First-principles data

We ran DFT (r2SCAN) on Ta5C4 (I4/mmm) and found that its magnetic moment is 0.00 μ_B/atom.